monoclinic ZrO2 (P21/c), C on O's site next to Mg on Zr's site, charge -1, spin 1/2, on the O site with 3 Zr at a mean 2.09 Å, about C1 symmetry, nucleus: Zr with 6 O at 2.05 to 2.29 Å and 1 C at 2.61 Å, 2.61 Å from the atom with the most spin
functional: PBEsol on HSE06 geometries
remark: this charge is never the stable one; the sign means little, as η is near 1
quadrupole interaction constant eQV_zz/h for zirconium-91: -50.5 MHz